| Formula | Functional | Remark | Log10 of the forward rate constant in s⁻¹ (200 °C) | Log10 of the forward rate constant in s⁻¹ (300 °C) | Log10 of the forward rate constant in s⁻¹ (400 °C) | Log10 of the backward rate constant in s⁻¹ (300 °C, per site at unit coverages) |
|---|---|---|---|---|---|---|
| the reaction Cu(cyclo[CCHCHCHCH])* → Cu* + cyclo[CCHCHCHCH]* on Al/Cu-terminated η2-CuAl(001) (axes b < c < a) | harmonic transition-state theory on optB88-vdW//rev-vdW-DF2 | the same calculation in rev-vdW-DF2 missed its lab check on barriers | 8.9 | 9.6 | 10.0 | 8.3 |
| reaction Zr(CH3)2(Cp)* → Zr(CH3)2* + (Cp)* on Si-terminated ZrSi2(021) (axes c < a < b) | harmonic transition-state theory on rev-vdW-DF2 | this method missed its lab check on barriers; only an estimate, as no saddle converged | -7.5 | -3.9 | -1.4 | 1.5 |